Simulation summary

| compound | space group | case | theory | remark | largest shift of a host atom [Å] |
|---|---|---|---|---|---|
| In₆AlP₇ | R3m | neutral fluorine in an interstitial position (Fᵢ), 42-site supercell | r2SCAN meta-GGA | - | 0.317 |
| Ta₂RuNiSi₂ | R3m | neutral interstitial silicon (Siᵢ), 24-site supercell | r2SCAN meta-GGA | - | 2.202 |
| V₈W₅ | R3̄m | neutral missing vanadium atom (Va_{V}) (14-fold site), 52-site supercell | r2SCAN meta-GGA | - | 1.134 |
| InAl₅As₆ | R3 | neutral interstitial indium (Inᵢ), 24-site supercell | r2SCAN meta-GGA | - | 0.284 |
| CaTiO₃ | Imma | neutral missing oxygen atom (VO) (4-fold site), 40-site supercell | r2SCAN meta-GGA | - | 0.130 |
| Sc8Si3Te4Se | R-3m | neutral Si interstitial, 32-atom cell | r2SCAN meta-GGA | - | 0.539 |
| Ca3TaN3 | Cmcm | neutral Ar interstitial, 28-atom cell | r2SCAN meta-GGA | - | 0.243 |
| Ca₂Rh₃As | R3̄m | neutral hydrogen in an interstitial position (Hᵢ), 24-site supercell | r2SCAN meta-GGA | - | 0.125 |
| SnGe₉Si₂ | P4̄m2 | neutral fluorine in an interstitial position (Fᵢ), 48-site supercell | r2SCAN meta-GGA | - | 0.061 |
| CsGdS₂ | R3̄m | neutral interstitial gadolinium (Gdᵢ), 28-site supercell | DFT (PBEsol) | - | 0.549 |
| ordered Ga₀.₃₇₅Al₀.₆₂₅P | Amm2 | neutral hydrogen in an interstitial position (Hᵢ), 32-site supercell | r2SCAN meta-GGA | - | 0.959 |
| Y₃TiGa₁₂ | P4/mmm | neutral interstitial gallium (Gaᵢ), 32-site supercell | r2SCAN meta-GGA | - | 2.683 |
| Hf₄SiN₂ | Cmcm | neutral interstitial hafnium (Hfᵢ), 42-site supercell | r2SCAN meta-GGA | - | 0.752 |
| AuSn₃Sb | P1 | neutral oxygen in an interstitial position (Oᵢ), 30-site supercell | DFT (PBEsol) | - | 0.372 |
| Ba2LaRuO6 | P-1 | neutral O vacancy (site 2 of 3), 30-atom cell | r2SCAN meta-GGA | not the ground state | 0.951 |
| CuF3 | Im-3 | neutral Cu interstitial, 32-atom cell | r2SCAN meta-GGA | - | 0.283 |